First-principles data

We ran r2SCAN meta-GGA on Li2MgO8PtTi2 in No. 96 and found that its theoretical E_gap is 2.59 eV.
When Ca3Ga2O12Te2 in No. 122 is calculated with HSE06 hybrid DFT, the theoretical E_gap is 3.38 eV.
We ran r2SCAN meta-GGA on ClHoO4W in No. 129 (remark: 4f levels left out) and found that its theoretical E_gap is 4.61 eV.
When bismuth sulphide (Bi2S3) in No. 166 is calculated with HSE06 with spin-orbit coupling, the theoretical E_gap is 0.61 eV. In experiments on Bi2S3 (Pnma), the band gap is 1.3 eV (298 K).
We ran HSE06 hybrid DFT on AgAlP2S6 in No. 163 and found that its theoretical E_gap is 2.84 eV.
We ran HSE06 hybrid DFT on C2MgO6Sc6 in No. 69 and found that its theoretical E_gap is 0.91 eV.
When Er2Se2Te in No. 71 is calculated with HSE06 hybrid DFT (remark: 4f levels left out), the theoretical E_gap is 2.04 eV.
We ran HSE06 hybrid DFT on CsKLi12Na2O16Si4 in No. 87 and found that its theoretical E_gap is 6.73 eV.
When ZrO2 in Pbca is calculated with HSE06 hybrid DFT, the theoretical E_gap is 5.20 eV. In the lab, ZrO2 (phase not stated) shows a band gap of 5.8 eV (indirect).
We ran r2SCAN+rVV10 on MgHfI3Cl3 in R3 and found that its theoretical E_gap is 2.47 eV.
We ran HSE06 hybrid DFT on F18Nb3Ni in No. 150 and found that its theoretical E_gap is 3.29 eV.
When Na2Li8O5 in C2/m is calculated with evGW0, the theoretical E_gap is 7.06 eV.